Task: estimate the PET-OMat-S (machine-learned potential) result for TaTe4 (space group No. 124).
Answer: highest Γ-point phonon frequency of the simulation cell 176.6 cm-1